crystal  space group  system  functional  remark  result
monoclinic CsTh2(PO4)3  C2/c  holes in the valence band  HSE06 with spin–orbit coupling  -  900 K Seebeck coefficient when doped to 1e+18 carriers per cubic centimeter 783 μV/K; 900 K Seebeck coefficient when doped to 1e+19 carriers per cubic centimeter 585 μV/K; 900 K Seebeck coefficient when doped to 1e+20 carriers per cubic centimeter 387 μV/K; 900 K Seebeck coefficient when doped to 1e+21 carriers per cubic centimeter 191 μV/K
trigonal Rb3Sb2Br9  P-3m1  conduction electrons  r2SCAN with spin–orbit coupling  -  900 K Seebeck coefficient when doped to 1e+18 carriers per cubic centimeter -672 μV/K; 900 K Seebeck coefficient when doped to 1e+19 carriers per cubic centimeter -474 μV/K; 900 K Seebeck coefficient when doped to 1e+20 carriers per cubic centimeter -276 μV/K; 900 K Seebeck coefficient when doped to 1e+21 carriers per cubic centimeter -80 μV/K
tetragonal Li2GeF6  P42/mnm  conduction electrons  HSE06 with spin–orbit coupling  -  900 K Seebeck coefficient when doped to 1e+18 carriers per cubic centimeter -609 μV/K; 900 K Seebeck coefficient when doped to 1e+19 carriers per cubic centimeter -412 μV/K; 900 K Seebeck coefficient when doped to 1e+20 carriers per cubic centimeter -221 μV/K; 900 K Seebeck coefficient when doped to 1e+21 carriers per cubic centimeter -69 μV/K
BiGaSe3  Ama2  holes  HSE06 with spin–orbit coupling  -  900 K Seebeck coefficient when doped to 1e+18 carriers per cubic centimeter 736 μV/K; 900 K Seebeck coefficient when doped to 1e+19 carriers per cubic centimeter 538 μV/K; 900 K Seebeck coefficient when doped to 1e+20 carriers per cubic centimeter 341 μV/K; 900 K Seebeck coefficient when doped to 1e+21 carriers per cubic centimeter 151 μV/K
rhombohedral Pt2S3  R-3m  conduction electrons  r2SCAN with spin–orbit coupling  The undoped crystal's own electrons and holes change the coefficient by 10 μV/K or more up to 10²¹ per cm³ at 300 K, up to 10²¹ at 600 K and up to 10²¹ at 900 K, and the second set's often at heavier doping and lower temperature too. Those values, of which some even have their sign reversed, hang on the overlap, and on giving electrons and holes the same relaxation time. r2SCAN can close a real gap. HSE06 gives these bands no gap  900 K Seebeck coefficient when doped to 1e+18 carriers per cubic centimeter 26 μV/K; 900 K Seebeck coefficient when doped to 1e+19 carriers per cubic centimeter 26 μV/K; 900 K Seebeck coefficient when doped to 1e+20 carriers per cubic centimeter 26 μV/K; 900 K Seebeck coefficient when doped to 1e+21 carriers per cubic centimeter 29 μV/K
monoclinic Y2GeO5  P21/c  conduction electrons  r2SCAN with spin–orbit coupling  -  900 K Seebeck coefficient when doped to 1e+18 carriers per cubic centimeter -549 μV/K; 900 K Seebeck coefficient when doped to 1e+19 carriers per cubic centimeter -353 μV/K; 900 K Seebeck coefficient when doped to 1e+20 carriers per cubic centimeter -169 μV/K
orthorhombic CaSn4Te5  Immm  conduction electrons  r2SCAN with spin–orbit coupling  The undoped crystal's own electrons and holes change the coefficient by 10 μV/K or more up to 10¹⁸ per cm³ at 600 K and up to 10¹⁹ at 900 K, and the second set's often at heavier doping and lower temperature too. Those values, of which some even have their sign reversed, hang on the gap, and on giving electrons and holes the same relaxation time. r2SCAN usually makes a gap too narrow. HSE06 gives these bands a gap of 0.40 eV  900 K Seebeck coefficient when doped to 1e+18 carriers per cubic centimeter 15 μV/K; 900 K Seebeck coefficient when doped to 1e+19 carriers per cubic centimeter -227 μV/K; 900 K Seebeck coefficient when doped to 1e+20 carriers per cubic centimeter -242 μV/K; 900 K Seebeck coefficient when doped to 1e+21 carriers per cubic centimeter -130 μV/K
trigonal YbMg2Sb2  P-3m1  holes in the valence band  r2SCAN with spin–orbit coupling  The undoped crystal's own electrons and holes change the coefficient by 10 μV/K or more up to 10²¹ per cm³ at 300 K, up to 10²¹ at 600 K and up to 10²¹ at 900 K, and the second set's often at heavier doping and lower temperature too. Those values, of which some even have their sign reversed, hang on the overlap, and on giving electrons and holes the same relaxation time. r2SCAN can close a real gap. HSE06 gives these bands a gap of 0.65 eV; The holes are so heavy that they may hop rather than move in bands, which the calculation assumes  900 K Seebeck coefficient when doped to 1e+18 carriers per cubic centimeter -81 μV/K; 900 K Seebeck coefficient when doped to 1e+19 carriers per cubic centimeter -81 μV/K; 900 K Seebeck coefficient when doped to 1e+20 carriers per cubic centimeter -82 μV/K; 900 K Seebeck coefficient when doped to 1e+21 carriers per cubic centimeter -91 μV/K